Calculated properties

orthorhombic TaW$_3$S$_4$Se$_4$ (Imm2), neutral Ta self-interstitial (Ta$_\text{i}$), 24-atom cell
functional: rev-vdW-DF2
density of electronic states g(E) within roughly 0.4 eV on either side of the Fermi level: 0.287 states/eV per atom

triclinic V$_9$Te$_2$Se$_6$ (P1)
functional: hybrid DFT (HSE06)
density of electronic states g(E) within roughly 0.4 eV on either side of the Fermi level: 0.419 states/eV per atom